{"formula": "Y2Ag2Au", "sg": "No. 139", "xc": "DFT-r2SCAN", "width of hyperbolic range [eV]": 0.00, "mean interband ε2 from 800 to 2500 nm": 25}
{"formula": "Ca2Ge2Bi", "sg": "P4/mbm", "xc": "r2SCAN+rVV10", "width of hyperbolic range [eV]": 0.00, "mean interband ε2 from 800 to 2500 nm": 20}
{"formula": "La4NiRh", "sg": "No. 11", "xc": "DFT-r2SCAN", "width of hyperbolic range [eV]": 0.00, "mean interband ε2 from 800 to 2500 nm": 45}
{"formula": "Ag4AuGa4", "sg": "No. 139", "xc": "DFT-r2SCAN", "width of hyperbolic range [eV]": 0.00, "mean interband ε2 from 800 to 2500 nm": 72}
{"formula": "BaPd2GaSb", "sg": "No. 129", "xc": "DFT-r2SCAN", "width of hyperbolic range [eV]": 0.00, "mean interband ε2 from 800 to 2500 nm": 32}
{"formula": "CaRhGa", "sg": "P4/nmm", "xc": "DFT-r2SCAN", "width of hyperbolic range [eV]": 0.00, "mean interband ε2 from 800 to 2500 nm": 34}
{"formula": "YRuAl", "sg": "No. 62", "xc": "DFT-r2SCAN", "width of hyperbolic range [eV]": 0.00, "mean interband ε2 from 800 to 2500 nm": 45}
{"formula": "Mg5IrPd4", "sg": "P4/mmm", "xc": "DFT-r2SCAN", "width of hyperbolic range [eV]": 0.00, "mean interband ε2 from 800 to 2500 nm": 31}
{"formula": "Ca2Pd4GaSb3", "sg": "No. 115", "xc": "DFT-r2SCAN", "width of hyperbolic range [eV]": 0.00, "mean interband ε2 from 800 to 2500 nm": 27}
{"formula": "LaIr3Pd2", "sg": "P6/mmm", "xc": "DFT-r2SCAN", "width of hyperbolic range [eV]": 0.00, "mean interband ε2 from 800 to 2500 nm": 53}
{"formula": "Pd3CuSb", "sg": "No. 11", "xc": "DFT-r2SCAN", "width of hyperbolic range [eV]": 0.00, "mean interband ε2 from 800 to 2500 nm": 43}
{"formula": "YSnGe2", "sg": "P4/mmm", "xc": "DFT-r2SCAN", "width of hyperbolic range [eV]": 0.00, "mean interband ε2 from 800 to 2500 nm": 56}
{"formula": "HoSnGe", "sg": "No. 63", "xc": "DFT-r2SCAN", "width of hyperbolic range [eV]": 0.00, "mean interband ε2 from 800 to 2500 nm": 30}
{"formula": "La5AgSn2", "sg": "I4/mmm", "xc": "DFT-r2SCAN", "width of hyperbolic range [eV]": 0.00, "mean interband ε2 from 800 to 2500 nm": 41}
{"formula": "Mg3RhAu2In3", "sg": "No. 189", "xc": "DFT-r2SCAN", "width of hyperbolic range [eV]": 0.00, "mean interband ε2 from 800 to 2500 nm": 45}
{"formula": "Ba2Au4InAl3", "sg": "No. 115", "xc": "DFT-r2SCAN", "width of hyperbolic range [eV]": 0.00, "mean interband ε2 from 800 to 2500 nm": 41}